Computed values

Crystal; Space group; Case; Method; Spin-up minus spin-down electron count in the atom's Voronoi cell [electrons]
monoclinic hafnium oxide; P21/c; nearest-neighbor Ti_Hf–N_i pair, charge +2, spin 1/2, about C1 symmetry, nucleus: Hf with 7 O at 2.03 to 2.43 Å, 3.23 Å from the atom with the most spin; r2SCAN on HSE06 geometries; 0.009
4H-silicon carbide; P63mc; nearest-neighbor As_Si–Cl_C pair, 4H polytype, charge -1, spin 1/2, on the hexagonal site of C and the hexagonal site of Si, about C1 symmetry, nucleus: Si with 3 C at 1.83 to 1.84 Å and 1 Cl at 2.40 Å, with the most spin; DD-PBE0 on HSE06 geometries; 0.272